According to PBEsol, the (100) surface of Si3GeSn2 (space group Imm2) (8.2 Å film, hydrogen-capped) has a calculated bandgap of 0.8 eV.

At the PBE0@PBE level, a 2D form of monoclinic W2SSe3 (space group P2/m, no. 10) (1 layer) shows a calculated bandgap of 2.9 eV.

According to PET-OMat-S (machine-learned potential), a germanium dopant on an antimony site (GeSb) in trigonal In2PSb (space group P3m1, no. 156) (under +0.5% of biaxial strain in the (0001) plane, 1 in 9) has a substitutional energy of 0.4 eV.

According to PBE, neutral interstitial copper (Cu_i) in rhombohedral MgPbSeTe (space group R3m, no. 160) (28-atom cell, from the pure elements) (remark: doubtful) has an energy of formation of 1.2 eV.

According to r²SCAN, chalcopyrite CuGaSe2 has a calculated maximum bandgap in the neighbourhood of the Fermi energy of 0.560 eV and a calculated HOMO-LUMO gap of 0.560 eV. Experiment gives it a band gap of 1.64 eV.

According to PBEsol, the (11-20) surface of CoNiCu (space group P3m1) (6.2 Å film) has a surface energy σ of 2.5 J/m2.

At the PBEsol level, the (010) surface of Ga2Al2N3As (space group Cm) (6.8 Å film) shows an EA of 3.9 eV.

At the HSE06 level, trigonal In2NP (space group P3m1, no. 156) shows a calculated maximum bandgap in the neighbourhood of the Fermi energy of 0.318 eV and a calculated HOMO-LUMO gap of 0.318 eV.